Computed values

reaction H2* → 2 H* on Al/Ni-terminated NiAl(110) precovered with 12.8 Al per nm², lateral cell area: 0.94 nm² by optB88-vdW//rev-vdW-DF2 (remark: not checked against measurements) => reaction energy with each species adsorbed separately -0.15 eV
Σ83 (735)[11-2] symmetric tilt grain boundary in rock-salt HfN by r2SCAN meta-GGA (remark: not checked against measurements) => specific grain boundary energy 1.989 J/m^2, excess volume per unit area 0.83 angstrom
WF6 on amorphous Al2O3 with fluorine at 7.2 per nm², adsorbed without dissociation, 0.90/nm² by r2SCAN+rVV10 (remark: one small patch, and a learned potential made the glass; the surface is metastable, as it has a lower form; a bond of the surface opens) => length of the shortest adsorbate-to-surface F-Al bond 1.74 angstrom, length of the shortest adsorbate-to-surface W-O bond 1.79 angstrom, largest adsorption-induced change in W-F bond length 0.281 angstrom
a-LaAlO3, reaction La-O + H2O → La-OH + H-O of one molecule with one La-O bond, lowest identified by screening such bonds by PBE0-D3(BJ) on r2SCAN+rVV10 geometries (remark: the same calculation in r2SCAN+rVV10 missed its lab check on reaction energies; a learned potential made the glass; the search is unsure in glasses with a metal; the attacked bond doesn't fully break) => product-state energy with the free molecule plus empty glass as the zero of energy (negative = more stable) -1.89 eV